Calculated properties

When orthorhombic Sc<sub>3</sub>AgRh<sub>2</sub>Ge<sub>3</sub> (Amm2) is calculated with TM, the DOS near E<sub>F</sub> (about ±0.4 eV) is 0.525 states/eV per atom. When a neutral Si-on-Ge antisite (site 1 of 3) in Ge3Si6C (Imm2) (50-atom cell) is calculated with BEEF-vdW, the DOS near E<sub>F</sub> (about ±0.4 eV) is 0.060 states/eV per atom. When neutral antisite Au on the In sublattice in hexagonal PdAu<sub>3</sub>Cu<sub>2</sub>In<sub>3</sub> (P-62m) (cell size N<sub>atoms</sub> = 27) is calculated with r2SCAN+SOC, the DOS near E<sub>F</sub> (about ±0.4 eV) is 0.321 states/eV per atom. We ran vdW-DF2 on a Si substitutional on Al in cubic TaRuCoAl (F-43m) (substitution level 1/8) and found that its DOS near E<sub>F</sub> (about ±0.4 eV) is 0.595 states/eV per atom, its spin polarization ratio near the Fermi energy is 40.85 %, its total spin magnetic moment of the cell is 8.818 μB and its largest local magnetic moment (spin contribution) is 0.887 μB. We ran LDA on a neutral Si vacancy (8-fold site) in tetragonal CaZn<sub>4</sub>Si<sub>3</sub> (P4/mmm) (cell size N<sub>atoms</sub> = 32) and found that its DOS near E<sub>F</sub> (about ±0.4 eV) is 0.228 states/eV per atom. When tetragonal W<sub>16</sub>Ge<sub>4</sub>GaSi<sub>27</sub> (I4mm) is calculated with optB88-vdW, the DOS near E<sub>F</sub> (about ±0.4 eV) is 0.178 states/eV per atom. When orthorhombic Ti<sub>2</sub>CrCN<sub>2</sub> (Immm) is calculated with PBEsol, the DOS near E<sub>F</sub> (about ±0.4 eV) is 0.439 states/eV per atom, the spin polarization ratio near the Fermi energy is 17.95 % and the largest local magnetic moment (spin contribution) is 1.773 μB. When an Au substitutional on Cu in tetragonal Ta<sub>2</sub>CuAl<sub>5</sub> (P4/mmm) (substitution level 1/4) is calculated with r2SCAN+rVV10, the DOS near E<sub>F</sub> (about ±0.4 eV) is 0.510 states/eV per atom. We ran PBEsol on monoclinic Y<sub>3</sub>Fe<sub>2</sub>Ge<sub>7</sub> (P2/m) and found that its DOS near E<sub>F</sub> (about ±0.4 eV) is 0.569 states/eV per atom. When orthorhombic TiHf<sub>2</sub>NbO<sub>8</sub> (Pmm2) is calculated with r2SCAN, the DOS near E<sub>F</sub> (about ±0.4 eV) is 0.150 states/eV per atom. We ran r2SCAN on Fe3Co4Pd3 (P3m1) and found that its DOS near E<sub>F</sub> (about ±0.4 eV) is 0.784 states/eV per atom, its spin polarization ratio near the Fermi energy is -65.05 % and its largest local magnetic moment (spin contribution) is 2.926 μB. We ran r2SCAN on Ru3RhAl8 (C2/m) and found that its DOS near E<sub>F</sub> (about ±0.4 eV) is 0.311 states/eV per atom. When a Bi substitutional on Si (site 2 of 3) in trigonal VSiC<sub>2</sub> (P3m1) (substitution level 1/12) is calculated with HSE06, the DOS near E<sub>F</sub> (about ±0.4 eV) is 0.227 states/eV per atom. When monoclinic Mg<sub>4</sub>Pt<sub>2</sub>PdIn (C2/m) is calculated with AM05, the DOS near E<sub>F</sub> (about ±0.4 eV) is 0.291 states/eV per atom. We ran PBEsol on neutral antisite Co on the La sublattice in tetragonal MgLa<sub>2</sub>YCo (P4/mmm) (cell size N<sub>atoms</sub> = 30) and found that its DOS near E<sub>F</sub> (about ±0.4 eV) is 1.163 states/eV per atom, its spin polarization ratio near the Fermi energy is -5.66 %, its total spin magnetic moment of the cell is 0.635 μB and its largest local magnetic moment (spin contribution) is 1.399 μB. When rhombohedral MgLaPd<sub>2</sub> (R-3m) is calculated with N12, the DOS near E<sub>F</sub> (about ±0.4 eV) is 0.539 states/eV per atom. When monoclinic Pd<sub>6</sub>SnAs (C2/m) is calculated with SCAN+rVV10, the DOS near E<sub>F</sub> (about ±0.4 eV) is 0.497 states/eV per atom. We ran BEEF-vdW on a neutral Cu vacancy (10-fold site) in orthorhombic CaCuO<sub>2</sub> (Cmmm) (cell size N<sub>atoms</sub> = 32) and found that its DOS near E<sub>F</sub> (about ±0.4 eV) is 0.296 states/eV per atom. We ran vdW-DF-cx on Ag substituting for Rh (site 5 of 7) in RhCo (P3m1) (14.3% Ag) and found that its DOS near E<sub>F</sub> (about ±0.4 eV) is 1.285 states/eV per atom, its spin polarization ratio near the Fermi energy is -16.77 %, its total spin magnetic moment of the cell is 12.96 μB and its largest local magnetic moment (spin contribution) is 1.772 μB. When a Ge substitutional on Si (site 3 of 3) in 5H-CaAlSi (substitution level 1/20) is calculated with HISS, the DOS near E<sub>F</sub> (about ±0.4 eV) is 0.238 states/eV per atom. When a neutral Ge vacancy (site 3 of 3) in monoclinic Ge<sub>5</sub>Se<sub>6</sub> (C2/m) (cell size N<sub>atoms</sub> = 33) is calculated with SG4, the DOS near E<sub>F</sub> (about ±0.4 eV) is 0.438 states/eV per atom. We ran r2SCAN on cubic Mn<sub>2</sub>CoGa (F-43m) and found that its DOS near E<sub>F</sub> (about ±0.4 eV) is 0.420 states/eV per atom, its spin polarization ratio near the Fermi energy is 5.04 % and its largest local magnetic moment (spin contribution) is 3.676 μB. When ZrCoSi (Pnma) is calculated with PBEsol, the DOS near E<sub>F</sub> (about ±0.4 eV) is 0.708 states/eV per atom. When HfCoAl5 (P4/mmm) is calculated with r2SCAN, the DOS near E<sub>F</sub> (about ±0.4 eV) is 0.312 states/eV per atom.